Computed values

Compound; Symmetry; System; Functional; Remark; Result; experiment
Sr₂GeNbO₆; Fm-3m, No. 225; non-spin-polarized; r2SCAN; -; theoretical electronic band gap 0.00 eV; -
BiGeTaO6; P312; -; r2SCAN; -; r2SCAN electronic dielectric constant 5.09; -
AlTe (aluminum monotelluride); P6₃/mmc, No. 194; element: Te; r2SCAN+rVV10; -; Te vacancy formation energy E_vac at the surface 3.26 eV; -
YAgS2; Pnma; (001) surface; r2SCAN; perhaps lowered by a distortion; surface energy σ 0.62 J/m²; -
TiB; P63/mmc; -; r2SCAN; -; enthalpy of formation -0.80 eV per atom; TiB (Pnma): formation enthalpy = -160.25 kJ/mol (298 K)
W₂O₁₁P₂; P2₁/c, No. 14; -; r2SCAN+U; -; bulk modulus K 73 GPa; -
Fe₃LaSi₂; P6/mmm, No. 191; -; r2SCAN; -; "density ρ 6.48 g/cm3; ΔE vs. competing phases 155 meV per atom; cohesion energy 4.84 eV per atom; Fermi-level density of states 0.65 per eV per atom"; -
Na₁₂Nb₄O₁₇ (010) surface; P1, No. 1; -; r2SCAN; -; surface energy σ 0.77 J/m²; -
Tl₂GeO₃; C2/c, No. 15; carriers: electrons; HSE06 with spin-orbit coupling where it matters, over all directions; -; electron band mass 0.63 mₑ; -
Ga₄Ca₃O₉; Cmm2, No. 35; -; a calculation of effective masses (r2SCAN on HSE06's structure, without spin-orbit coupling); -; "conduction-band density of states effective mass 0.38 mₑ; hole density-of-states effective mass 6.19 mₑ; direction-averaged hole mass 5.68 mₑ; smallest splitting between the lowest and next conduction bands near the conduction band minimum 1.47 eV; electron effective mass in the lightest direction 0.37 mₑ; maximum directional electron effective mass 0.41 mₑ"; -
ErOF (erbium oxyfluoride); P2₁/c, No. 14; -; r2SCAN; -; mean atomic volume 13.6 Å3/atom; -
MoRe7Al4; P4mm; -; r2SCAN; -; mean atomic volume 14.4 Å3/atom; -
Zn₂CuPt; Fm-3m, No. 225; -; r2SCAN+rVV10; -; theoretical electronic band gap 0.00 eV; -
HfNb₈WC₈H₂; Cm, No. 8; -; r2SCAN; -; mean atomic volume 11.1 Å3/atom; -
Bi₄Cu₃La₃; I-43d, No. 220; -; r2SCAN; -; mean atomic volume 25.6 Å3/atom; -
LuBiAsCl3; P-3; -; r2SCAN+rVV10; -; "G-modulus 10 GPa; E-modulus 24 GPa"; -
Os₂CaB₂; Fddd, No. 70; -; r2SCAN; -; net magnetization 0.00 μB per atom; -
CsTbMnS3; Cmcm; -; r2SCAN+rVV10; -; "G-modulus 21 GPa; E-modulus 52 GPa"; -
Ca2(Se2O5)(SeO3); P-1; -; r2SCAN; -; "density ρ 3.78 g/cm3; ΔE vs. competing phases -9 meV per atom; cohesion energy 4.41 eV per atom"; -
Ta₃S₄; P3m1, No. 156; -; r2SCAN+rVV10; -; enthalpy of formation -1.08 eV per atom; -
Pd₂Rh₅; R-3m, No. 166; -; PBEsol; -; net magnetization 0.00 μB per atom; -
Mo₂Nb₃RbO₁₄; R-3m, No. 166; -; HSE06; -; mean atomic volume 16.8 Å3/atom; -
GdK₃I₆; C2, No. 5; -; r2SCAN+rVV10; -; enthalpy of formation -1.64 eV per atom; -
Ga₂Y₄O₉ (011) surface; P2₁/c, No. 14; -; r2SCAN; -; surface energy σ 1.28 J/m²; -